{"formula": "orthorhombic YNi₂Al₃", "sg": "Cmcm", "xc": "DFT-r2SCAN", "modulus of rigidity [GPa]": 60, "Young's modulus [GPa]": 153}
{"formula": "cubic Rb₂PoBr₆", "sg": "Fm3̄m", "xc": "r2SCAN+rVV10", "total magnetic moment per atom [μB per atom]": 0.00}
{"formula": "hexagonal ZrNi₂H₆", "sg": "P6/mmm", "xc": "the learned potential PET-OMATPES, at its own relaxed structure and not DFT's", "MLIP-relaxed volume [Å3/atom]": 6.76, "MLFF-predicted E_form after MLFF relaxation [eV/atom]": -0.197, "ML-potential decomposition energy (negative if stable, all structures relaxed with the same potential) [meV/atom]": 73}
{"formula": "rhombohedral Ti₂Co₃Si₂", "sg": "R3m", "xc": "DFT-r2SCAN", "calculated density [g/cm^3]": 6.22, "E_hull (compound itself excluded from the hull) [meV/atom]": 48, "cohesive energy [eV/atom]": 5.37, "DOS at E_F [per eV per atom]": 0.50}
{"formula": "cubic TmPt₅", "sg": "F4̄3m", "xc": "DFT-r2SCAN", "cell volume per atom [Å3/atom]": 17.1}
{"formula": "trigonal Bi₂Te₃", "sg": "P3̄m1", "xc": "r2SCAN+rVV10", "calculated density [g/cm^3]": 7.46, "E_hull (compound itself excluded from the hull) [meV/atom]": -59, "cohesive energy [eV/atom]": 2.79, "measured": "Bi2Te3 (R-3m): cohesive energy 2.34 eV per atom (heats of formation); Bi2Te3 (tetradymite, R-3m): density 7.82 g/cm³ (single crystal, 293 K)"}
{"formula": "tetragonal NbGaSb", "sg": "P4/nmm", "xc": "DFT-r2SCAN", "calculated density [g/cm^3]": 8.16, "cohesive energy [eV/atom]": 4.25, "DOS at E_F [per eV per atom]": 0.436}
{"formula": "orthorhombic VO", "sg": "Pmmn", "case": "double counting: following, kelvin: 600", "xc": "PBEsol+DMFT at 600 K", "magnetic-ion character at the poorer band edge in DMFT, set to 0 if gapless or if a wide band determines the gap [%]": 92}
{"formula": "monoclinic BaTiO₃", "sg": "C2", "xc": "DFT-r2SCAN", "enthalpy of formation [eV/atom]": -3.38, "measured": "BaTiO3 (P4mm): formation enthalpy -1653 kJ/mol (298 K)"}
{"formula": "TlHgF3", "sg": "Pm-3m", "xc": "DFT-PBE", "calculated density [g/cm^3]": 7.84, "E_hull (compound itself excluded from the hull) [meV/atom]": 27, "cohesive energy [eV/atom]": 2.67}
{"formula": "MnF4", "sg": "Fdd2", "xc": "DFT-HSE06", "computed energy gap [eV]": 3.97}
{"formula": "triclinic LiCoP₃O₉", "sg": "P1", "case": "element: Li", "xc": "r2SCAN+U", "energy above hull after full Li removal [meV/atom]": 70}
{"formula": "tetragonal CsNaHgTe₂", "sg": "I4̄m2", "xc": "DFT-HSE06", "computed minimum direct band gap [eV]": 1.13}
{"formula": "orthorhombic TmMg₅Tl₃", "sg": "Amm2", "xc": "DFT-r2SCAN", "cell volume per atom [Å3/atom]": 23.7}
{"formula": "CuF3", "sg": "R-3c", "xc": "DFT-HSE06", "computed energy gap [eV]": 3.73}
{"formula": "rhombohedral CsK₂Au₃Bi₂", "sg": "R3̄m", "xc": "HSE06 with spin-orbit coupling", "HSE06+SOC band gap [eV]": 0.97, "signed inversion gap at the HSE06 level (positive if normal, negative if inverted) [eV]": 0.97}
{"formula": "monoclinic CuCdMnSe₆", "sg": "Pc", "xc": "DFT-r2SCAN", "total magnetic moment per atom [μB per atom]": 0.00}
{"formula": "trigonal CsBi₂Fe₂O₇", "sg": "P312", "xc": "r2SCAN+U", "computed energy gap [eV]": 0.00}
{"formula": "cubic RbKS", "sg": "P4̄3m", "xc": "DFT-HSE06", "computed energy gap [eV]": 3.08}
{"formula": "orthorhombic BaHgAl", "sg": "Pnma", "xc": "DFT (LDA)", "calculated density [g/cm^3]": 7.78, "DOS at E_F [per eV per atom]": 0.67}
{"formula": "monoclinic Pb₅O₂F₆", "sg": "Cm", "xc": "DFT-PBE", "total magnetic moment per atom [μB per atom]": 0.00}
{"formula": "rhombohedral PtRhTe₂", "sg": "R3m", "xc": "the RPA on formation and cohesion (on PBEsol's orbitals)", "random-phase-approximation (RPA) formation energy [eV/atom]": -0.22}
{"formula": "rhombohedral TlAl₃Te₅", "sg": "R3m", "xc": "DFT-r2SCAN", "total magnetic moment per atom [μB per atom]": 0.00}
{"formula": "A15 W₃Si", "xc": "DFT-r2SCAN", "computed energy gap [eV]": 0.00, "measured": "band gap 0 eV (A15, a metal, no gap)"}